DFT results

Compound & Symmetry & System & Theory & Result \\
\hline
tetragonal Rb$_6$Ni$_2$O$_5$ & P4$_2$/mnm, no. 136 & - & PBE+U & lattice parameter a 6.896 Å; c-axis lattice parameter 12.40 Å \\
orthorhombic Cd$_3$SeTe$_2$ & C222, no. 21 & -4.5% biaxial strain in the (100) plane & r2SCAN+D3(BJ) & computed VBM–CBM gap 0.47 eV \\